Calculated properties

formula	symmetry	system	functional	remark	result
clean ruthenium (0001) surface	-	reaction HfCp(NMe2)3 → Hf(C5H5)(NMe2)2* + NMe2* (HfCp(NMe2)3 = (cyclopentadienyl)tris(dimethylamido)hafnium) at a full inhibitor layer of (dimethylamino)trimethylsilane (bound by SiMe3(NMe2) → SiC5H14N* + ½ H2; 1.9 per nm²), at a gas pressure of 10 Pa, in a 1.57 nm² simulation cell	transition-state theory on optB88-vdW//r2SCAN+rVV10	not checked against measurements; from a constrained structure, not a true saddle; the inhibitors move aside, over an unknown barrier; the product can fall back, so it assumes a further step that takes 1 s; with estimated vibrations	log10 of the site-normalised net rate (s⁻¹) at 150 °C, parallel reactions not considered -27.1; log10 of the site-normalised net rate (s⁻¹) at 250 °C, parallel reactions not considered -25.9; log10 of the site-normalised net rate (s⁻¹) at 350 °C, parallel reactions not considered -25.0
B2 AlNi	Pm3̄m, #221	-	RPBE	not checked against measurements	resistivity–mean free path product, constant-λ approximation 7.51 ×10⁻¹⁶ Ω m²
gas-phase ion-pair process e⁻ + W(OH)₃ → W(OH)₂⁺ + OH⁻ + e⁻	-	-	r2SCAN-D4//ωB97X-D3(BJ)	not checked against measurements; a ground state's spin is unsure	Eth (thermochemical, 0 K) 9.62 eV
free pair of neutral krypton and molybdenum atoms	-	lowest state found, referenced to the free atoms	scalar-relativistic ωB97M-V	not checked against measurements	interaction energy ΔE_int at 0.7 Å 737.9 eV; interaction energy ΔE_int at 0.8 Å 465.0 eV; interaction energy ΔE_int at 0.9 Å 300.6 eV; interaction energy ΔE_int at 1 Å 196.1 eV; interaction energy ΔE_int at 1.1 Å 129.5 eV; interaction energy ΔE_int at 1.2 Å 86.11 eV
amorphous In-Ga oxide (In:Ga = 1:2)	-	Ga atom (bonded to 5 O; 3.74 Å from the defect) at interstitial H (charge -1; as H on metal; nearest metals In at 1.9 Å, In at 1.9 Å, Ga at 2.7 Å, Ga at 2.8 Å and Ga at 3.3 Å)	DFT (r2SCAN)	such values missed their lab check; a learned potential made the glass; usually not the lowest form at this charge	NQCC C_Q for Ga-71 -10.3 MHz; asymmetry ηQ of the quadrupole coupling tensor 0.84
TaNiP2	Pnma	r2SCAN structure, axes b < a < c	r2SCAN with spin–orbit coupling	-	average Fermi velocity 4.18 ×10⁵ m/s
gaseous V(NEtMe)3	-	name: tris(ethylmethylamido)vanadium	binary-encounter-Bethe (BEB) theory on Hartree-Fock orbitals with an ωB97M-V threshold	not checked against measurements; its ionization threshold is unsure; Hartree-Fock's electronic state may differ from DFT's	kiz (Maxwellian, Te = 2 eV) 1.2e-15 m³/s; kiz (Maxwellian, Te = 3 eV) 7.6e-15 m³/s; kiz (Maxwellian, Te = 5 eV) 4.4e-14 m³/s; kiz (Maxwellian, Te = 10 eV) 2.3e-13 m³/s
gas-phase TeH⁺ production via e⁻ + TeH(NCO) → TeH⁺ + NCO + 2e⁻	-	-	r2SCAN-D4//ωB97X-D3(BJ)	not checked against measurements	Eth (thermochemical, 0 K) 11.37 eV